DFT results

PBE0-D3(BJ)//ωB97X-D3(BJ) run on the gas-phase dissociative ionization e⁻ + SnCl4(NMe3) → SnCl3(NMe3)⁺ + Cl + 2 e⁻ (remark: not checked against measurements) finished: 0 K thermochemical threshold energy = 9.83 eV
RPBE run on (10-11)/(10-11) symmetric tilt interface with common [1-210] axis between two grains of hcp Os (remark: the same calculation in r2SCAN missed its lab check) finished: EGB = 0.704 J/m^2
scalar-relativistic LDA run on isolated neutral Rb–In atom pair, lowest electronic state found, relative to the separate atoms (remark: not checked against measurements) finished: interatomic potential at 0.3 Å = 10716.3 eV, interatomic potential at 0.35 Å = 7310.3 eV, interatomic potential at 0.4 Å = 5141.3 eV, interatomic potential at 0.45 Å = 3623.1 eV, interatomic potential at 0.5 Å = 2633.8 eV, interatomic potential at 0.6 Å = 1505.9 eV
a collision-limit estimate on r2SCAN-D4//PBE0-D3(BJ) run on gas-phase reaction Mo(NtBu)2Me2 → Mo(NtBu)2Me + Me (remark: not checked against measurements) finished: log₁₀ of the upper-bound high-pressure-limit rate coefficient in s⁻¹ at 200 °C = -12.0, log₁₀ of the upper-bound high-pressure-limit rate coefficient in s⁻¹ at 300 °C = -6.6, log₁₀ of the upper-bound high-pressure-limit rate coefficient in s⁻¹ at 400 °C = -2.9